DFT results

Crystal, Case, Functional, Remark, Average defect scattering rate of 2 THz phonons from mass contrast alone [ns⁻¹], Average defect scattering rate of 3 THz phonons from mass contrast alone [ns⁻¹], Average defect scattering rate of 4 THz phonons from mass contrast alone [ns⁻¹], Average defect scattering rate of 6 THz phonons from mass contrast alone [ns⁻¹], Average defect scattering rate of 8 THz phonons from mass contrast alone [ns⁻¹], Average defect scattering rate of 12 THz phonons from mass contrast alone [ns⁻¹]
4H-carborundum, "La substitutional on Si, 4H polytype, quasi-cubic Si site, q = 0, spin moment 1 μ_B, defect density 1e20 cm⁻³", PBEsol (partly with r²SCAN force constants) + T-matrix and Boltzmann transport, "the same calculation in r2SCAN missed its lab check; leaves out scattering by the defect's spin or reorientation; from a small supercell, whose images affect the defect strongly; the force constants are rough; sensitive to a small gap between the defect's levels", 1.8, 17, 180, 170, 64, 65